β-Si$_3$N$_4$(0001) with NH$_2$ and NH coverages of 6.0 and 6.0 nm⁻², band of the C-H stretch of CH3 bonded to N (the lower in wavenumber of 2 such; 2 modes per cell) at the reacting site after the step N-H* + SiMe3(NMe2) → N-SiMe2(NMe2)* + CH4, 1.5 nm² cell by DFT-PBEsol (remark: such values missed their lab check in r2SCAN+rVV10; the product may have lower forms) => mean harmonic wavenumber weighted by IR intensity 2854 cm^-1
α-cristobalite SiO2(101) with 4.9 single silanols per nm², band of the symmetric Mo-Cl stretch of Cl bonded to Mo (one mode per cell) at the reacting site before the step O-MoCl4* + H2O → O-MoCl3(OH)* + HCl (earlier: MoCl5 binds at O-H and loses Cl as HCl), 1.6 nm² cell by DFT-PBEsol (remark: such values missed their lab check in r2SCAN+rVV10; less sure, as it couples to atoms that were held) => harmonic wavenumber 403 cm^-1
m-HfO$_2$, Si substituting for Hf neighboring an O interstitial, charge -2, at a 3-fold site of O, C1 symmetry, local vibrational mode: the 3rd highest of 3 by RPBE at r²SCAN's lattice (remark: its lab check passed, but had no case like this; may lie within the host's longitudinal optical band) => harmonic wavenumber 826 cm^-1
hydroxylated α-Al2O3(0001), with 15.3 bridging OH per nm², band of the O-H stretch of weakly hydrogen-bonded OH bonded to two Al (2 modes per cell) at the reacting site after the step O-H* + SiMe3(NMe2) → O-SiMe3* + HNMe2, 1.4 nm² cell by rev-vdW-DF2 (remark: such values missed their lab check in r2SCAN+rVV10; the product may have lower forms) => mean harmonic wavenumber weighted by IR intensity 3727 cm^-1
4H-SiC, Si antisite on the C site, 4H polytype, charge 0, C3v symmetry, local vibrational mode: the highest of 2, mainly a stretch of Si-Si, in a phonon gap by HSE06 at r²SCAN's lattice (remark: its lab check passed, but had no case like this) => harmonic wavenumber 679 cm^-1
silicon (001) (clean, 2x1 reconstruction), band of the Ge-Si stretch of SiH2 bonded to Ge and Si (mixed with the rock of SiH2 bonded to Ge and Si; rock of SiH3 bonded to Si; 2 modes per cell) at the reacting site after the step Si2H6(g) → Si2H5* + H* (at neighbouring atoms of two dimers in one row (bare Si and bare Ge)), 2.4 nm² cell by r²SCAN+rVV10 (remark: the product may have lower forms) => mean harmonic wavenumber weighted by IR intensity 334 cm^-1, harmonic frequency ω of the deuterated analog (D for H) 288 cm^-1
Ge-I, substitutional N atom neighboring a substitutional P atom, at the measured lattice, charge 0, C3v symmetry, local vibrational mode: the 2nd highest of 3, 2-fold degenerate by RPBE => harmonic vibrational frequency (64-site supercell, single k-point) 351 cm^-1
InGaZnO$_4$ [P2/m], Al substituting for Ga neighboring N substituting for O, Ga and Zn ordered in rows, charge +2, C1 but nearly Cs symmetry, local vibrational mode: the 3rd highest of 4 found about its light atoms, shared by the defect's Al and N by DFT-r2SCAN (remark: its lab check passed, but had no case like this; the defect has a further local mode, which wasn't calculated) => harmonic wavenumber 773 cm^-1, harmonic wavenumber after ¹⁴N → ¹⁵N isotopic substitution at the defect N atom 763 cm^-1